Simulation summary

Calculations on La5GaAl2 (I4/mcm, #140) with DFT (r2SCAN) yield a lattice constant a of 8.676 Å and a lattice constant c of 12.78 Å.